According to rev-vdW-DF2, the reaction Ir(EtCp)(chd)* → Ir(chd)* + (EtCp)* on Ir(111) precovered with 7.4 O per nm² (1.61 nm² cell, chd: 1,3-cyclohexadiene) (remark: this method missed its lab check on clean surfaces' barriers; includes a transfer of charge that depends on the cell, and is probably overstated; an adsorbed state may be short-lived; only an estimate, as no saddle converged) has a transition-state energy relative to the adsorbed reactant of 0.67 eV. According to RPBE//rev-vdW-DF2, the reaction CH3NH* → CH2NH* + H* on Si-terminated HfSi(210) (axes b < c < a) has a transition-state energy relative to the adsorbed reactant of 1.03 eV. According to RPBE//rev-vdW-DF2, the reaction Ni(dmap)2* → Ni(dmap)* + dmap* on Al/Ni-terminated NiAl(110) precovered with 1.8 CH3CH(CH2)CH3 per nm² (1.64 nm² cell, dmap: 1-dimethylamino-2-propoxide) (remark: the path may rise further; only an estimate, as no saddle converged; DFT didn't follow the whole path) has a transition-state energy relative to the adsorbed reactant of 0.27 eV. At the rev-vdW-DF2 level, SiHI₂(ads) → SiI₂(ads) + H(ads) on Si-terminated Mo₅Si₃(110) (remark: this method missed its lab check) shows a transition-state energy relative to the adsorbed reactant of 0.65 eV. According to RPBE//rev-vdW-DF2, the reaction Ni(acac)2* → Ni(acac)* + acac* on Al-terminated Ni2Al3(10-11) (acac: acetylacetonate) has a transition-state energy relative to the adsorbed reactant of 0.11 eV and an Ea,app (from the gas-phase reactant) of -2.94 eV. According to rev-vdW-DF2, the reaction MeCpH* → (MeCp)* + H* on Hf/N-terminated HfN(100) (MeCpH: 1-methylcyclopentadiene) (remark: this method missed its lab check) has a transition-state energy relative to the adsorbed reactant of 0.65 eV and an Ea,app (from the gas-phase reactant) of -1.01 eV. According to RPBE//rev-vdW-DF2, RuO(chd)* → RuO* + chd* on the Ru(0001) surface (chd: 1,3-cyclohexadiene) (remark: an adsorbate's ring lies on the surface, and has nearly left its metal; the barrier may be too low, as DFT didn't follow the whole path) has a transition-state energy relative to the adsorbed reactant of 1.02 eV. At the RPBE//rev-vdW-DF2 level, the reaction Al(N(CH3)2)Cl* → AlCl* + N(CH3)2* on Al/Ru-terminated RuAl(110) shows a transition-state energy relative to the adsorbed reactant of 0.67 eV. According to r²SCAN+rVV10//rev-vdW-DF2, the surface reaction CH₃CCH₃_ads → CH₃CCH₂_ads + H_ads on NiSi(010) terminated by both Ni and Si atoms (axis convention b < a < c) (remark: the same calculation in rev-vdW-DF2 missed its lab check; the barrier may be too low, as DFT didn't follow the whole path) has a transition-state energy relative to the adsorbed reactant of 0.95 eV. At the optB88-vdW//rev-vdW-DF2 level, Si₂H₆(ads) → SiH₃SiH₂(ads) + H(ads) on Mo(110) at a Br precoverage of 3.6 nm⁻² (1.12 nm² of surface per periodic cell) (remark: the same calculation in rev-vdW-DF2 missed its lab check on clean surfaces' barriers; an adsorbate has partly split; it may split as it lands; a reactant or product has no intact minimum; further bonds break past the saddle) shows a transition-state energy relative to the adsorbed reactant of 0.05 eV. According to r²SCAN+rVV10//rev-vdW-DF2, the reaction Al(Me-amd)Cl2* → AlCl2* + Me-amd* on Al/Cu-terminated η2-CuAl(001) (axes b < c < a) (Me-amd: N,N'-dimethylacetamidinate) (remark: the same calculation in rev-vdW-DF2 missed its lab check) has a transition-state energy relative to the adsorbed reactant of 0.25 eV and an Ea,app (from the gas-phase reactant) of -1.94 eV. According to rev-vdW-DF2, the reaction TaCp(NH)* → TaCpN* + H* on N-terminated ε-TaN(10-11) (remark: this method missed its lab check; the barrier may be too low, as DFT didn't follow the whole path) has a transition-state energy relative to the adsorbed reactant of 0.69 eV.